DFT results

Q: What does r²SCAN+rVV10 give for C7H7FN2S in P2_1/c?
A: The energy separation between the two highest valence bands is 0.00 eV.

Q: What does r²SCAN+rVV10 give for Nb6HfCl18 in R-3?
A: The energy separation between the two highest valence bands is 1.11 eV.

Q: What does r2SCAN give for ReBaH9 in Cmcm?
A: The energy separation between the two highest valence bands is 0.06 eV.

Q: What does r2SCAN give for TaO(AsO4) in P4/n?
A: The energy separation between the two highest valence bands is 0.00 eV.